Simulation summary

| formula | symmetry | experimental value | method | computed electronic band gap [eV] |
|---|---|---|---|---|
| rhombohedral ZrGa2Se4 | R3m | - | hybrid DFT (HSE06) | 0.00 |
| tetragonal GaInAs2 | I-42d | Ga0.5In0.5As (alloy, F-43m): band gap 0.72 eV (polycrystal, 300 K, direct, n = 5e16 to 2.5e18 cm-3, photoconductivity) | HSE06 with spin-orbit coupling | 0.75 |
| tetragonal MgSr2Sb2 | P4_2/mcm | - | hybrid DFT (HSE06) | 0.83 |
| monoclinic Nb11BiSr8Tl3RbO40 | Pm | - | r²SCANh | 3.26 |